DFT results

## Pb2SnSe2Te [I4mm]
DFT-PBEsol results
lowest zone-centre optic mode frequency (negative when imaginary): -47.26 cm⁻¹

## ordered HgS₀.₂₅Se₀.₇₅ [Cm]
MACE-MPA-0 (machine-learned potential) results
lowest zone-centre optic mode frequency (negative when imaginary): 19.27 cm⁻¹

## auricupride (AuCu₃)
EAM (force field) results
lowest zone-centre optic mode frequency (negative when imaginary): 117.4 cm⁻¹

## InTe [P6₃/mmc]
PBE+D3(BJ) results
lowest zone-centre optic mode frequency (negative when imaginary): 12.83 cm⁻¹

## ordered In₀.₅Ga₀.₅P [P3m1], biaxially strained by +3% in the (0001) plane
DFT-PBE results
lowest zone-centre optic mode frequency (negative when imaginary): 49.34 cm⁻¹

## CdI2-type NiTe₂, biaxially strained by -0.75% in the (101̄0) plane
PBE+D3(BJ) results
lowest zone-centre optic mode frequency (negative when imaginary): 83.50 cm⁻¹

## LiInPtSn [F-43m]
PET-MAD-S 1.6 (machine-learned potential) results
lowest zone-centre optic mode frequency (negative when imaginary): 88.45 cm⁻¹

## GaAlSb2 [R3m], +2% biaxial strain in the (0001) plane
PET-MAD-S 1.6 (machine-learned potential) results
lowest zone-centre optic mode frequency (negative when imaginary): 46.67 cm⁻¹

## Zn2SSe [P-4m2]
MACE-MPA-0 (machine-learned potential) results
lowest zone-centre optic mode frequency (negative when imaginary): 78.08 cm⁻¹

## WMoS4 [P-6m2], +2% biaxial strain in the (0001) plane
PBE+D3(BJ) results
lowest zone-centre optic mode frequency (negative when imaginary): 32.14 cm⁻¹

## C₂HfSi [P6₃mc]
PET-OMat-S (machine-learned potential) results
lowest zone-centre optic mode frequency (negative when imaginary): 35.05 cm⁻¹

## HfSe2, sheet, +0.8% uniaxial strain in its plane, at right angles to a shortest lattice vector
DFT-PBE results
lowest zone-centre optic mode frequency (negative when imaginary): 89.57 cm⁻¹

## NiCuAl2 [P4/mmm], +1.2% biaxial strain in the (001) plane
MACE-MPA-0 (machine-learned potential) results
lowest zone-centre optic mode frequency (negative when imaginary): 133.7 cm⁻¹

## RbO3Br [R3m], on the lattice of CsO3Br
PET-OMAD-S (machine-learned potential) results
lowest zone-centre optic mode frequency (negative when imaginary): 55.67 cm⁻¹

## ordered Ge₀.₈₇₅Si₀.₁₂₅ [P3m1], ε_[112̄0] = -0.75%, uniaxial
Tersoff (force field) results
lowest zone-centre optic mode frequency (negative when imaginary): 74.69 cm⁻¹

## InS [P6̄m2], biaxially strained by +3% in the (0001) plane
PET-MAD-S 1.6+D3(BJ) (machine-learned potential) results
lowest zone-centre optic mode frequency (negative when imaginary): 24.33 cm⁻¹